Calculated properties

* Sn<sub>2</sub>Hg<sub>2</sub>SbP<sub>3</sub> (C2, #5): r2SCAN+rVV10 average volume per atom 27.2 Å³/atom
* Ca2Rh3As3 (Immm): r2SCAN average volume per atom 18.7 Å³/atom
* MoOF3 (Cmcm): HSE06+D3 average volume per atom 13.1 Å³/atom
* Sn<sub>3</sub>NiCa (Cmmm, #65): r2SCAN average volume per atom 24.0 Å³/atom
* Y2Ni3Zn (R-3m): r2SCAN average volume per atom 15.9 Å³/atom
* B2 CuY: r2SCAN average volume per atom 20.8 Å³/atom
* AlPdCa (Pbcm, #57): r2SCAN average volume per atom 20.9 Å³/atom
* V5GeSi2 (Fmmm): r2SCAN average volume per atom 13.1 Å³/atom